Calculated properties

two-layer pseudowollastonite (CaSiO3) in C2/c, +2.4% uniaxial strain along [001], other dimensions held
functional: M06-SX
theoretical smallest direct gap: 6.731 eV

Ti2SiPTe2 in P-4m2
functional: rVV10
bulk modulus: 52 GPa